Calculated properties

formula, symmetry, system, theory, result
VHfS2Se2, No. 12, "two-dimensional crystal, 2L", PBEsol+DMFT, largest lasting moment of a d shell in the paramagnet 1.035 μB; largest instantaneous moment of a d shell 1.982 μB; mass enhancement of the quasiparticles 1.947
GaAl3Se2S2, No. 8, -, r2SCAN+D3(BJ), density 3.207 g/cm³; mean distance to the nearest neighbour 2.347 Å; lattice constant a 10.01 Å; lattice constant b 3.678 Å; lattice constant c 10.92 Å; β of the conventional cell 106.3 °